H adsorbed on clean W(110), coverage 14.2 nm⁻², 0.85 nm² cell
functional: r²SCAN+rVV10
remark: from a provisional projection
arithmetic mean of the H-W ICOHP over added H atoms bonded to 3 W: -1.66 eV
ICOBI bond index of the H–W bonds, averaged over added H with W coordination number 3: 0.22